Calculated properties

HSE06 on r²SCAN geometries run on amorphous oxide of In and Ga in the atomic ratio 3:1, In atom (bonded to 5 O; 3.11 Å from the defect) at interstitial H (charge +1; as a hydroxyl; nearest metals In at 2.6 Å, Ga at 2.6 Å, Ga at 2.7 Å, In at 2.9 Å and In at 2.9 Å) (remark: such values missed their lab check, which had only other elements; a learned potential made the glass) finished: quadrupole coupling C_Q of ¹¹⁵In = -100 MHz
r²SCAN with semicore states run on amorphous oxide of In and Ga in the atomic ratio 2:1, In atom (bonded to 6 O at 2.10 to 2.34 Å), defect-free, quenched sample 6 (remark: such values missed their lab check, which had only other elements; a learned potential made the glass) finished: quadrupole coupling C_Q of ¹¹⁵In = 125 MHz
HSE06 on r²SCAN geometries run on amorphous oxide of In and Zn in the atomic ratio 5:1, In atom (bonded to 5 O; 3.16 Å from the defect) at interstitial H (charge -1; as H on metal; nearest metals In at 1.8 Å, In at 2.1 Å, In at 2.8 Å, In at 3.1 Å and In at 3.2 Å) (remark: such values missed their lab check, which had only other elements; a learned potential made the glass; usually not the lowest form at this charge; the sign means little, as η is near 1) finished: quadrupole coupling C_Q of ¹¹⁵In = 160 MHz
LAK on r²SCAN geometries run on amorphous In-Ga oxide (In:Ga = 1:2), In atom (bonded to 7 O; 3.41 Å from the defect) at an O vacancy holding one H (charge +1; as H on metal; the missing O was bonded to 2 Ga; nearest metals Ga at 1.8 Å, Ga at 2.0 Å, Ga at 2.7 Å, In at 3.3 Å and In at 3.6 Å) (remark: such values missed their lab check, which had only other elements; a learned potential made the glass) finished: quadrupole coupling C_Q of ¹¹⁵In = -66 MHz
r2SCAN run on amorphous multicomponent oxide with In, Ga and Zn cations in a mole ratio of 4:1:1, In atom (bonded to 5 O; 3.15 Å from the defect) at interstitial H (charge -1; as H on metal; nearest metals Ga at 1.6 Å, In at 2.8 Å, In at 3.1 Å, In at 3.3 Å and Ga at 3.3 Å) (remark: such values missed their lab check, which had only other elements; a learned potential made the glass; usually not the lowest form at this charge; the sign means little, as η is near 1) finished: quadrupole coupling C_Q of ¹¹⁵In = -172 MHz, field-gradient asymmetry η = 0.95